Task: estimate the HSE06 result for the (0001) surface of PdRh in P-3m1 (8.9 Å film).
Answer: E_vac − E_F 5.18 eV